DFT results

DFT-PBE run on In4P2AsSb (I-42m, No. 121) finished: total energy with respect to the Pmm2-ordered phase = -0.782 meV per atom, max. Γ phonon freq. (computed cell) = 294.4 cm-1
GFN1-xTB (tight binding) run on ordered W0.75Mo0.25Se2 (Cmcm, No. 63) finished: total energy with respect to the Pmm2-ordered phase = 2.179 meV per atom
DFT (r2SCAN) run on Pb4SSe3 (I4/mmm) (remark: doubtful: the cells may differ in a second way, such as a distortion that only some of them made, so their differences needn't come from the stated change) finished: total energy with respect to the Pmm2-ordered phase = 0.434 meV per atom
revPBE run on ordered Sc0.5In0.5N (Pmmm, No. 47) (remark: doubtful: it includes the strain energy of another functional's geometry) finished: total energy with respect to the Pmm2-ordered phase = -16.55 meV per atom
DFT-PBEsol run on GaTlPAs (Ima2, No. 46) finished: total energy with respect to the Pmm2-ordered phase = 0.408 meV per atom
DFT-PBEsol run on ordered Sn0.75Ge0.25O2 (Pmmm, No. 47) (remark: doubtful: it includes the strain energy of another functional's geometry) finished: total energy with respect to the Pmm2-ordered phase = 11.73 meV per atom
PET-OMAD-S+D3(BJ) (machine-learned potential) run on In2SbAs (P-4m2), P-4m2 order with 22% unlike pairs finished: total energy with respect to the Pmm2-ordered phase = -1.323 meV per atom
hybrid DFT (HSE06) run on Ti2SrBaO6 (P4/mmm, No. 123) (remark: doubtful: it includes the strain energy of another functional's geometry) finished: total energy with respect to the Pmm2-ordered phase = 9.526 meV per atom
MS2 run on GaAlPBi (P1, No. 1) (remark: doubtful: it includes the strain energy of another functional's geometry) finished: total energy with respect to the Pmm2-ordered phase = 9.091 meV per atom
DFT (r2SCAN) run on Al2GaInP3As (Amm2, No. 38), Amm2 ordering, 50% unlike pairs (remark: doubtful: it includes the strain energy of another functional's geometry) finished: total energy with respect to the Pmm2-ordered phase = 14.10 meV per atom
DFT (r2SCAN) run on TiHfSr2O6 (P4/mmm, No. 123) (remark: doubtful: it includes the strain energy of another functional's geometry) finished: total energy with respect to the Pmm2-ordered phase = -2.542 meV per atom
DFT (r2SCAN) run on Al2GaInN4 (P1, No. 1) finished: total energy with respect to the Pmm2-ordered phase = 0.646 meV per atom
r²SCAN+rVV10 run on PtNiCo2Ge2Si2 (I4mm, No. 107) (remark: doubtful: it includes the strain energy of another functional's geometry) finished: total energy with respect to the Pmm2-ordered phase = 15.82 meV per atom
MACE-MPA-0+D3(BJ) (machine-learned potential) run on double perovskite Ba2ScTaO6 (Fm-3m), P4/mmm order with 100% unlike pairs finished: total energy with respect to the Pmm2-ordered phase = -64.70 meV per atom
DFT (r2SCAN) run on In4PAs3 (Fmm2) (remark: doubtful: it includes the strain energy of another functional's geometry) finished: total energy with respect to the Pmm2-ordered phase = -0.572 meV per atom
PET-OMat-S (machine-learned potential) run on GaInAsSb (P2221, No. 17) finished: total energy with respect to the Pmm2-ordered phase = -0.489 meV per atom